DFT results

We ran ωB97M-V//ωB97X-D3(BJ) on the gas-phase dissociative ionization e⁻ + MoCpMe(CO) → MoMe(CO) + Cp⁺ + 2 e⁻ (remark: not checked against measurements; a ground state's spin is unsure) and found that its thermochemical threshold energy at 0 K is 12.21 eV.

When CrO<sub>2</sub>Cl⁺ formation from gas-phase CrO<sub>2</sub>Cl<sub>2</sub> (e⁻ + CrO<sub>2</sub>Cl<sub>2</sub> → CrO<sub>2</sub>Cl⁺ + Cl + 2e⁻) is calculated with r2SCAN-D4//ωB97X-D3(BJ) (remark: not checked against measurements), the thermochemical threshold energy at 0 K is 13.75 eV.

We ran B2GP-PLYP-D3(BJ)//ωB97X-D3(BJ) on the gas-phase dissociative ionization e⁻ + SBr2 → SBr⁺ + Br + 2 e⁻ (remark: not checked against measurements) and found that its thermochemical threshold energy at 0 K is 11.28 eV.

We ran PBE0-D3(BJ)//ωB97X-D3(BJ) on the gas-phase dissociative ionization e⁻ + Si(OH)(OMe)3 → Si(OH)(OMe)2 + OCH3⁺ (rearranged) + 2 e⁻ (remark: not checked against measurements) and found that its thermochemical threshold energy at 0 K is 12.37 eV.

We ran CCSD(T)//ωB97X-D3(BJ) on electron-impact cracking of SnH(CF<sub>3</sub>) gas to SnH⁺ + CF<sub>3</sub> + 2e⁻ (remark: not checked against measurements) and found that its thermochemical threshold energy at 0 K is 9.68 eV.

When the gas-phase dissociative ionization e⁻ + Hf(NMe2)2(OH)2 → Hf(NMe2)(OH)2 + NMe2⁺ + 2 e⁻ is calculated with r2SCAN-D4//ωB97X-D3(BJ) (remark: not checked against measurements; a ground state's spin is unsure; the ion is taken intact, though it has a lower isomer), the thermochemical threshold energy at 0 K is 12.30 eV.

We ran B2GP-PLYP-D3(BJ)//ωB97X-D3(BJ) on the gas-phase dissociative ionization e⁻ + SiH3(Me-amd) → SiH2(Me-amd) + H⁺ + 2 e⁻ (Me-amd: N,N'-dimethylacetamidinato) (remark: not checked against measurements) and found that its thermochemical threshold energy at 0 K is 17.37 eV.

When the gas-phase ion-pair formation e⁻ + CFBr → CF⁺ + Br⁻ + e⁻ is calculated with CCSD(T)//ωB97X-D3(BJ) (remark: not checked against measurements), the thermochemical threshold energy at 0 K is 8.46 eV.

We ran PBE0-D3(BJ)//ωB97X-D3(BJ) on the gas-phase dissociative electron attachment e⁻ + GeMe(SiH3) → Ge(SiH3) + CH3⁻ (remark: not checked against measurements) and found that its thermochemical threshold energy at 0 K is 2.68 eV.

We ran ωB97M-V//ωB97X-D3(BJ) on the gas-phase ion-pair formation e⁻ + GeCl3(dmp) → GeCl2(dmp)⁺ + Cl⁻ + e⁻ (dmp: 3-dimethylaminopropyl) (remark: not checked against measurements) and found that its thermochemical threshold energy at 0 K is 5.52 eV.

When the gas-phase ion-pair formation e⁻ + InHMeCl → InHCl⁺ + CH3⁻ + e⁻ is calculated with ωB97M-V//ωB97X-D3(BJ) (remark: not checked against measurements), the thermochemical threshold energy at 0 K is 10.03 eV.

When the gas-phase ion-pair formation e⁻ + Zr(MeCp)(OMe) → Zr(OMe)⁺ + MeCp⁻ + e⁻ is calculated with r2SCAN-D4//ωB97X-D3(BJ) (remark: not checked against measurements), the thermochemical threshold energy at 0 K is 8.72 eV.

When the gas-phase dissociative ionization e⁻ + Ta(allyl)Cl4 → TaCl4⁺ + allyl + 2 e⁻ is calculated with ωB97M-V//ωB97X-D3(BJ) (remark: not checked against measurements), the thermochemical threshold energy at 0 K is 9.10 eV.

When the gas-phase dissociative electron attachment e⁻ + SiPhCl2 → SiCl2 + Ph⁻ is calculated with ωB97M-V//ωB97X-D3(BJ) (remark: not checked against measurements), the thermochemical threshold energy at 0 K is 1.21 eV.

We ran B2GP-PLYP-D3(BJ)//ωB97X-D3(BJ) on the gas-phase dissociative ionization e⁻ + WF(NH2) → W(NH2) + F⁺ + 2 e⁻ (remark: not checked against measurements; a ground state's spin is unsure) and found that its thermochemical threshold energy at 0 K is 23.50 eV.

When the gas-phase dissociative ionization e⁻ + Fe(OH)(Me-amd) → Fe(Me-amd) + OH⁺ + 2 e⁻ (Me-amd: N,N'-dimethylacetamidinato) is calculated with PBE0-D3(BJ)//ωB97X-D3(BJ) (remark: not checked against measurements; a ground state's spin is unsure), the thermochemical threshold energy at 0 K is 17.54 eV.

We ran PBE0-D3(BJ)//ωB97X-D3(BJ) on the gas-phase dissociative ionization e⁻ + Zn(NiPr2) → Zn⁺ + NiPr2 + 2 e⁻ (remark: not checked against measurements) and found that its thermochemical threshold energy at 0 K is 9.77 eV.

When the fragmentation of gas-phase CF<sub>2</sub>=CH into neutral C<sub>2</sub>HF and the atomic fluorine anion upon electron capture (parent molecule: 2,2-difluorovinyl radical) is calculated with r2SCAN-D4//ωB97X-D3(BJ) (remark: not checked against measurements), the thermochemical threshold energy at 0 K is -0.21 eV.

When the gas-phase dissociative ionization e⁻ + SnH3(SMe) → SnH2(SMe)⁺ + H + 2 e⁻ is calculated with ωB97M-V//ωB97X-D3(BJ) (remark: not checked against measurements), the thermochemical threshold energy at 0 K is 10.10 eV.

We ran B2GP-PLYP-D3(BJ)//ωB97X-D3(BJ) on the gas-phase dissociative electron attachment e⁻ + ZnEt2(SMe2) → ZnEt(SMe2)⁻ (as loosely held pieces) + C2H5 (remark: not checked against measurements) and found that its thermochemical threshold energy at 0 K is 2.08 eV.

When the gas-phase dissociative ionization e⁻ + SiH2(OEt) → SiH(OEt) + H⁺ + 2 e⁻ is calculated with ωB97M-V//ωB97X-D3(BJ) (remark: not checked against measurements), the thermochemical threshold energy at 0 K is 15.62 eV.

We ran PBE0-D3(BJ)//ωB97X-D3(BJ) on the gas-phase dissociative ionization e⁻ + TaMe5 → TaMe4⁺ + CH3 + 2 e⁻ (remark: not checked against measurements) and found that its thermochemical threshold energy at 0 K is 7.91 eV.

We ran B2GP-PLYP-D3(BJ)//ωB97X-D3(BJ) on the gas-phase ion-pair formation e⁻ + SiH2F(NsBu2) → SiH2F⁻ + NsBu2⁺ (rearranged) + e⁻ (remark: not checked against measurements) and found that its thermochemical threshold energy at 0 K is 7.30 eV.

When the gas-phase ion-pair formation e⁻ + B(CH2SiMe3)Cl2 → B(CH2SiMe3)Cl⁺ + Cl⁻ + e⁻ is calculated with PBE0-D3(BJ)//ωB97X-D3(BJ) (remark: not checked against measurements), the thermochemical threshold energy at 0 K is 7.73 eV.

We ran PBE0-D3(BJ)//ωB97X-D3(BJ) on the gas-phase dissociative electron attachment e⁻ + n-C5H12 → nPr + C2H5⁻ (parent molecule: pentane) (remark: not checked against measurements) and found that its thermochemical threshold energy at 0 K is 3.96 eV.

We ran B2GP-PLYP-D3(BJ)//ωB97X-D3(BJ) on the gas-phase dissociative electron attachment e⁻ + GeH2(NHMe2) → GeH(NHMe2)⁻ (as loosely held pieces) + H (remark: not checked against measurements) and found that its thermochemical threshold energy at 0 K is 2.70 eV.

When BCl⁺ formation from gas-phase BOCl (e⁻ + BOCl → BCl⁺ + O + 2e⁻) is calculated with ωB97M-V//ωB97X-D3(BJ) (remark: not checked against measurements), the thermochemical threshold energy at 0 K is 18.12 eV.

We ran ωB97M-V//ωB97X-D3(BJ) on GaHF⁺ formation from gas-phase GaH<sub>2</sub>F (e⁻ + GaH<sub>2</sub>F → GaHF⁺ + H + 2e⁻) (remark: not checked against measurements) and found that its thermochemical threshold energy at 0 K is 11.23 eV.

We ran B2GP-PLYP-D3(BJ)//ωB97X-D3(BJ) on the gas-phase dissociative ionization e⁻ + Hf(SH) → Hf⁺ + SH + 2 e⁻ (remark: not checked against measurements; spin-contaminated; an atom's spin-orbit lowering may be too small; the neutral has a lower form) and found that its thermochemical threshold energy at 0 K is 10.29 eV.

We ran B2GP-PLYP-D3(BJ)//ωB97X-D3(BJ) on Br⁻ production by DEA to gas-phase HfBr<sub>4</sub> with HfBr<sub>3</sub> as the neutral fragment (remark: not checked against measurements) and found that its thermochemical threshold energy at 0 K is 1.39 eV.

We ran ωB97M-V//ωB97X-D3(BJ) on the gas-phase dissociative electron attachment e⁻ + SeH(NEtMe) → Se(NEtMe) + H⁻ (remark: not checked against measurements) and found that its thermochemical threshold energy at 0 K is 1.95 eV.

When H⁻ production by DEA to gas-phase GeH(NH<sub>2</sub>)<sub>2</sub> with Ge(NH<sub>2</sub>)<sub>2</sub> as the neutral fragment is calculated with PBE0-D3(BJ)//ωB97X-D3(BJ) (remark: not checked against measurements), the thermochemical threshold energy at 0 K is 0.62 eV.